DFT results

At the SCAN level, a Zr_La center in LaB6 (Pm-3m) (1 out of 4) shows a density of states within about 0.4 eV of the Fermi energy of 0.130 states/eV per atom.
According to LAK, a neutral B vacancy (next to 1 As and 3 Sb) in B2SbAs (R3m) (32-atom cell) (remark: doubtful) has a net magnetic moment of the simulation cell (spin only) of 0.259 μ_B and a highest spin magnetic moment among all atomic sites of 0.079 μ_B.
At the DFT (LDA) level, orthorhombic NiTiSi (Pnma) (remark: doubtful: it includes the strain energy of another functional's geometry) shows an E_form of -0.90 eV/atom.
At the DFT-PBEsol level, a (010) slab of PtCoSi2 (roughly 12 angstroms thick, using the ordered phase's crystallographic axes, outermost platinum atoms replaced by palladium) shows a density of states within about 0.2 eV of the Fermi energy of 0.294 states/eV per atom.
At the DFT-r2SCAN level, Mn2B (I4/mcm) (remark: doubtful) shows a density of states within about 0.2 eV of the Fermi energy of 0.834 states/eV per atom.
At the WC level, a (001) slab of Ag (ca. 10 Å thick, outermost silver exchanged for gold) shows a theoretical band gap of 0.00 eV.
At the DFT-PBEsol level, the (001) face of diamond cubic Sn (hydrogen-terminated film, 6.5 Å thick) shows an electron affinity of 3.87 eV.
According to r2SCAN+rVV10, InGaSe3 (R3m) has a V/N of 25.5 Å³ per atom.
According to DFT-PBEsol, ordered In0.5Ga0.5Te (Pm) has a density of states within about 0.4 eV of the Fermi energy of 0.408 states/eV per atom.
At the DFT-PBEsol level, a neutral O vacancy (next to 1 Nb and 1 Ta) in K2TaNbO6 (P4/mmm) (30-atom cell, from the pure elements) (remark: doubtful: the cell, or its vacuum, may be too small for this result) shows a defect formation energy of 5.68 eV.
According to DFT-r2SCAN, a N_i^{0} center in Ni3CoSi8 (Cmmm) (24-atom host supercell, chemical potentials taken from the elemental phases) (remark: doubtful: it includes the strain energy of another functional's geometry) has a defect formation energy of 2.14 eV.
At the DFT (LDA) level, an I_Se center in MoTaS2Se2 (P-6m2) (1 out of 8) shows a density of states within about 0.4 eV of the Fermi energy of 0.303 states/eV per atom.
At the DFT-PBEsol level, the (010) face of ordered Ga0.5Al0.5Sb (Cm) (film thickness 5.5 Å) shows a surface energy γ of 0.31 J/m².
At the r2SCAN+rVV10 level, the (100) surface of BiVO4 (P4/nbm) (5.6 Å film) shows an ionization potential of 7.83 eV.
At the DFT-PBE level, the (010) face of m-ZrO2 (film thickness 5.2 Å) shows an electron affinity of 1.73 eV. As measured, ZrO2 (phase not stated) has an electron affinity of 2.4 eV.
At the DFT-PBEsol level, a Cu_Ir center in C15 Ir2Y (1 out of 16) shows a density of states within about 0.4 eV of the Fermi energy of 0.688 states/eV per atom.